First-principles data

Crystal; Space group; Case; Functional; Remark; Result
trigonal SnVTe₄; P3̄m1; -; r²SCAN+rVV10; -; "density of states within about 0.2 eV of the Fermi level 0.589 states/eV per atom; spin polarisation near the Fermi level 63.35 %; largest spin moment on one atom 1.939 μB"
rhombohedral digallium tritelluride (Ga₂Te₃); R3̄m; -; LDA (VWN); -; density of states within about 0.2 eV of the Fermi level 0.367 states/eV per atom
hexagonal HgAg₂; P6/mmm; -; r²SCAN; -; "density of states within about 0.2 eV of the Fermi level 0.303 states/eV per atom; mean Fermi velocity 12.61 10⁵ m/s"
tetragonal PbScY; I4/mmm; -0.75% biaxial strain parallel to (001); GGA-PBE; -; "density of states within about 0.2 eV of the Fermi level 1.345 states/eV per atom; energy relative to the unstrained cell 1.304 meV/atom; mean in-plane stress, positive in tension -0.962 GPa"
monoclinic SnCuAu₂; C2/m; under 0.5 GPa; rSCAN; -; "density of states within about 0.2 eV of the Fermi level 0.258 states/eV per atom; mean Fermi velocity 9.659 10⁵ m/s"
hexagonal Ir₂Co₃Cr₃; P6̄m2; -; r²SCAN+rVV10; -; density of states within about 0.2 eV of the Fermi level 1.004 states/eV per atom
ZrTa2N3; P-3m1; -; WC; -; density of states within about 0.2 eV of the Fermi level 0.389 states/eV per atom
HfMoS4; P-6m2; on the lattice of WMoS4; GGA-PBEsol; doubtful; density of states within about 0.2 eV of the Fermi level 0.134 states/eV per atom
rhombohedral BiAuTeSe; R3m; -; GGA-PBEsol; -; "density of states within about 0.2 eV of the Fermi level 0.324 states/eV per atom; mean Fermi velocity 7.706 10⁵ m/s"
orthorhombic ordered NiGe₀.₅Si₀.₅; Pmn2₁; -; SCAN; -; density of states within about 0.2 eV of the Fermi level 0.244 states/eV per atom
B2 AgMg; -; under 12 GPa; GGA-PBEsol; -; "density of states within about 0.2 eV of the Fermi level 0.257 states/eV per atom; mean Fermi velocity 13.01 10⁵ m/s; Drude plasma energy (mean over directions) 8.874 eV; resistivity times mean free path, ρλ (mean over directions) 8.547 10⁻¹⁶ Ω m²"
orthorhombic Sn₂Cu₃Ag₃; Amm2; (001)-plane biaxial strain: +1.6%, cell clamped out of plane; LDA; -; density of states within about 0.2 eV of the Fermi level 0.275 states/eV per atom
tetragonal Ni₃Pt₃CoMn; P4̄m2; -1.5% biaxial strain parallel to (001); GGA-PBEsol; -; "density of states within about 0.2 eV of the Fermi level 1.331 states/eV per atom; spin polarisation near the Fermi level -47.28 %; largest spin moment on one atom 3.004 μB"
tetragonal NiCoRuSi₆; I4mm; -; GGA-PBEsol; -; density of states within about 0.2 eV of the Fermi level 0.394 states/eV per atom
epsilon-trinickel nitride; -; (0001)-plane biaxial strain: +2%, cell clamped out of plane; GGA-PBE; -; "density of states within about 0.2 eV of the Fermi level 0.633 states/eV per atom; energy relative to the unstrained cell 9.783 meV/atom; mean in-plane stress, positive in tension 7.656 GPa"
rock-salt lanthanum monobismuthide; -; same cell size and shape as LaSb; GGA-PBEsol; -; "density of states within about 0.2 eV of the Fermi level 0.163 states/eV per atom; mean Fermi velocity 5.492 10⁵ m/s; shear modulus (Hill average) 30.68 GPa; Young's modulus (Hill average) 79.48 GPa; elastic constant C11 164.4 GPa; elastic constant C12 14.80 GPa"
cubic ZnAg₃; Pm3̄m; -; GGA-PBEsol; -; "density of states within about 0.2 eV of the Fermi level 0.269 states/eV per atom; mean Fermi velocity 12.32 10⁵ m/s"
hexagonal CoWGe; P6̄2m; -; GGA-PBEsol; -; "density of states within about 0.2 eV of the Fermi level 1.096 states/eV per atom; spin polarisation near the Fermi level -21.08 %; largest spin moment on one atom 0.620 μB"
monoclinic Sn₆In₂CoAu; C2; -; GGA-PBE; doubtful; density of states within about 0.2 eV of the Fermi level 0.500 states/eV per atom
PdNi3Ge2Si2; Pm; -3% uniaxial strain along [100]; GGA-PBE; -; "density of states within about 0.2 eV of the Fermi level 0.317 states/eV per atom; energy relative to the unstrained cell 6.836 meV/atom; uniaxial stress, positive in tension -4.872 GPa"
SrTl2; P63/mmc; -; GGA-PBE; -; density of states within about 0.2 eV of the Fermi level 0.270 states/eV per atom
C54-titanium disilicide; -; ε_[010] = +2.25%, uniaxial; GGA-PBEsol; -; "density of states within about 0.2 eV of the Fermi level 0.370 states/eV per atom; energy relative to the unstrained cell 6.707 meV/atom; uniaxial stress, positive in tension 6.939 GPa"
orthorhombic ordered Zr₀.₅Ti₀.₅Si₂; Amm2; -; PW91; -; density of states within about 0.2 eV of the Fermi level 0.230 states/eV per atom
NbMoO5; Amm2; -1% uniaxial strain along [001]; GGA-PBE; -; "density of states within about 0.2 eV of the Fermi level 0.272 states/eV per atom; spin polarisation near the Fermi level 6.93 %; largest spin moment on one atom 0.556 μB"